Simulation summary

At the r²SCAN+U level, ScCoSr<sub>3</sub>O<sub>6</sub> (space group No. 167) (at 600 K) shows a lattice contribution to the thermal conductivity of 4.6 W/(m·K), a lattice thermal conductivity κ<sub>pure</sub> of isotopically pure material of 4.6 W/(m·K), a κ<sub>lat</sub> (grain size 100 nm) of 3.8 W/(m·K), a lattice component of thermal diffusivity of 1.5 mm²/s, a volumetric specific heat at constant volume of 2.99 MJ/(m³ K) and a heat-capacity-weighted anharmonic phonon linewidth as a percentage of frequency of 2.9.
According to r2SCAN, MgB<sub>4</sub> (space group No. 62) (at 300 K) has a κ<sub>L</sub>,a of 12 W/(m·K), a LTC along the b-axis of 17 W/(m·K) and a lattice thermal conductivity along the c axis of 12 W/(m·K).